Computed values

GGA-PBEsol run on Ba₂CaWO₆ in I4/m, biaxially strained by -3% in the (110) plane (remark: doubtful) finished: hole mass (harmonic mean over directions) = 2.509 m_e
r²SCAN run on Sr₂ZrTiO₆ in Pmm2 (remark: doubtful) finished: hole mass (harmonic mean over directions) = 1.368 m_e
GGA-PBEsol run on CdZnSn₂O₆ in R3 finished: hole mass (harmonic mean over directions) = 2.513 m_e, shear modulus (Hill average) = 44.95 GPa, Young's modulus (Hill average) = 122.5 GPa, elastic constant C11 = 275.9 GPa, elastic constant C12 = 143.5 GPa
r²SCAN run on CdMgZn2Se2Te2 in Cmm2 finished: hole mass (harmonic mean over directions) = 0.305 m_e
mBJ run on HAlO2 in Cmc21 (remark: doubtful) finished: hole mass (harmonic mean over directions) = 1.380 m_e
GGA-PBEsol run on Zr5SiN8 in R-3m (remark: doubtful) finished: hole mass (harmonic mean over directions) = 0.595 m_e
r²SCAN run on Cd3ZnS2Se2 in Pm, +1.5% uniaxial strain along [010] finished: hole mass (harmonic mean over directions) = 0.339 m_e
r²SCAN run on YScAlN₃ in P3m1 finished: hole mass (harmonic mean over directions) = 0.436 m_e, shear modulus (Hill average) = 120.3 GPa, Young's modulus (Hill average) = 301.8 GPa, elastic constant C11 = 374.0 GPa, elastic constant C12 = 137.6 GPa
GGA-PBE run on Mg₅S₂Se₂Te in I4mm finished: hole mass (harmonic mean over directions) = 0.467 m_e
rev-vdW-DF2 run on Mo₃WTe₈ in Imm2, biaxially strained by -1% in the (010) plane finished: hole mass (harmonic mean over directions) = 0.661 m_e, energy relative to the unstrained cell = 2.550 meV/atom, mean in-plane stress, positive in tension = -1.569 GPa
r²SCAN run on Ga₂AlBN₄ in Cm, P = 3 GPa (remark: doubtful) finished: hole mass (harmonic mean over directions) = 0.753 m_e
r²SCAN run on InGaAl₂Sb₄ in P1, P1 configuration, 54% heteroatomic pairs finished: hole mass (harmonic mean over directions) = 0.129 m_e, energy relative to the Cm order with 46% unlike pairs = 1.539 meV/atom
RPBE run on Zr₃Si₅C₈ in P3m1, +2% strain applied along the [0001] axis finished: hole mass (harmonic mean over directions) = 0.372 m_e
GGA-PBE run on SnGe2O6 in C2, +2.4% biaxial strain in the (001) plane finished: hole mass (harmonic mean over directions) = 4.318 m_e, energy relative to the unstrained cell = 2.158 meV/atom, mean in-plane stress, positive in tension = 1.173 GPa
GGA-PBEsol run on BaSrTiSnO₆ in F-43m finished: hole mass (harmonic mean over directions) = 1.062 m_e
rev-vdW-DF2 run on WMo3Se8 in Pmm2, -0.75% biaxial strain in the (010) plane finished: hole mass (harmonic mean over directions) = 1.038 m_e, energy relative to the unstrained cell = 1.691 meV/atom, mean in-plane stress, positive in tension = -1.663 GPa